Computed values

formula; symmetry; case; functional; remark; result
monoclinic VCl2; No. 12; +4.5% shear strain between [010] and [001]; PBE+D3(BJ); -; "average nearest-neighbor distance 2.447 Å; shortest Cl–X distance (X in the first shell) 2.447 Å; distance from Cl to its farthest first-shell neighbor 2.461 Å"
orthorhombic CdHg2STe2; No. 44; on the lattice of Hg2ZnSTe2; GGA-PBEsol; -; "average nearest-neighbor distance 2.627 Å; average of the 4 shortest interatomic distances from the Cd site 2.620 Å"
Na3SbS4; I-43m; +2.25% shear strain between [001] and [110]; GGA-PBEsol; -; "average nearest-neighbor distance 2.557 Å; shortest Na–X distance (X in the first shell) 2.886 Å; distance from Na to its farthest first-shell neighbor 2.946 Å"
monoclinic Sn2Cu5Pd; No. 6; +1% uniaxial strain along [100], other dimensions held; r²SCAN; -; "average nearest-neighbor distance 2.637 Å; shortest Cu–X distance (X in the first shell) 2.582 Å; distance from Cu to its farthest first-shell neighbor 2.981 Å"
L10 PtMn; -; +3% biaxial strain in the (001) plane, other dimensions held; GGA-PBEsol; doubtful: the run may have ended in a false, metastable or unconverged electronic or spin state; "average nearest-neighbor distance 2.720 Å; shortest Mn–X distance (X in the first shell) 2.720 Å; distance from Mn to its farthest first-shell neighbor 2.826 Å"
RuPO3; -; 2D slab; GGA-PBEsol; -; "average nearest-neighbor distance 1.693 Å; z_max − z_min of the atomic positions 2.921 Å; cell parameter a 4.793 Å; average of the 6 shortest interatomic distances from the Ru site 2.196 Å"
T′-Nd2CuO4; I4/mmm; +1.8% shear strain between [100] and [001]; GGA-PBE; -; "average nearest-neighbor distance 2.173 Å; shortest O–X distance (X in the first shell) 1.976 Å; distance from O to its farthest first-shell neighbor 2.337 Å"
mu-Co7Ta6; -; +6.75% shear strain between [11-20] and [1-100]; GGA-PBEsol; -; "average nearest-neighbor distance 2.456 Å; shortest Ta–X distance (X in the first shell) 2.555 Å; distance from Ta to its farthest first-shell neighbor 3.198 Å"